Calculated properties

1. PbSi₃C₃Sn, neutral Sn(Pb) defect in a sheet, 32-atom supercell, referenced to the pure elements: GGA-PBE (remark: doubtful: it includes the strain energy of another functional's geometry) defect formation energy -0.3 eV
2. Na2Li4CdCl8 (I4/mmm): GGA-PBE mean atomic volume 21 Å³ per atom